crystal & symmetry & method & result \\
\hline
VSb3Rh12 & Im-3m & r²SCAN & cell volume per atom 14.7 Å³ per atom \\
monoclinic Ca2W2N5 & C2/m & PBEsol & K_0 133 GPa \\